Calculated properties

Within DFT (r2SCAN), Sr2PtGa3Al4 (No. 115) is found to have a shear modulus of 24.0 GPa, a Young's modulus of 64.4 GPa and a universal anisotropy index of 1.0.

Within HSE06 with spin–orbit coupling, mobile electrons in La6MgGe2S14 (No. 143) is found to have a Seebeck coefficient at 900 K (doping 1e+21 per cm³) of -96 μV/K.

Within DFT (r2SCAN), TiRhPtGa (I-4m2) is found to have a field gradient Vzz (Pt) of 0.18 ×10²¹ V/m² and a field gradient's asymmetry (Pt) of 0.00.

BaZn (No. 63) was studied in DFT (r2SCAN), where its states at Fermi level equals 0.47 per eV per atom and its unenhanced Sommerfeld coefficient equals 2.20 mJ/(mol K²).

The 197Au Mössbauer resonance in AuGeSb (No. 5) was studied in r2SCAN+rVV10, where its quadrupole splitting (Au) equals 4.18 mm/s, its field gradient Vzz (Au) equals 39.4 ×10²¹ V/m² and its field gradient's asymmetry (Au) equals 0.08.

Within DFT (r2SCAN), Pd8AuSi2 (No. 1) is found to have a field gradient Vzz (Au) of 9.63 ×10²¹ V/m², a field gradient's asymmetry (Au) of 0.30, a quadrupole coupling size (Au) of 127 MHz and a highest NQR line (Au) of 64.7 MHz.

Within r2SCAN+rVV10, Ba2Cu2Al (No. 166) is found to have a quadrupole coupling size (Cu) of 35.6 MHz, a highest NQR line (Cu) of 17.8 MHz, a field gradient Vzz (Al) of 3.13 ×10²¹ V/m², a field gradient's asymmetry (Al) of 0.00, a quadrupole coupling size (Al) of 11.1 MHz and a highest NQR line (Al) of 3.33 MHz.

The 193Ir Mössbauer spectrum of Mg3ZrIr4 (Im-3m) was studied in DFT (r2SCAN), where its quadrupole splitting (Ir) equals 1.76 mm/s, its field gradient Vzz (Ir) equals 11.4 ×10²¹ V/m² and its field gradient's asymmetry (Ir) equals 0.00.

RuOF2 (Immm) was studied in r2SCAN+rVV10 shifted to the HSE06 gap, where its refractive index at 589 nm (along a) equals 2.03, its refractive index at 589 nm (along b) equals 9.65 and its refractive index at 589 nm (along c) equals 1.80.

RhAuZn (No. 194) was studied in DFT (r2SCAN), where its field gradient Vzz (Au) equals -3.61 ×10²¹ V/m², its field gradient's asymmetry (Au) equals 0.00, its quadrupole coupling size (Au) equals 47.7 MHz and its highest NQR line (Au) equals 23.9 MHz.

The 193Ir Mössbauer resonance in Y3IrPtIn3 (No. 174) was studied in DFT (r2SCAN), where its quadrupole splitting (Ir) equals 5.14 mm/s, its field gradient Vzz (Ir) equals 33.3 ×10²¹ V/m² and its field gradient's asymmetry (Ir) equals 0.00.

Within GW (G0W0 from r2SCAN), Cu2CdSiTe2Se2 (No. 42) is found to have a computed band gap of 1.24 eV.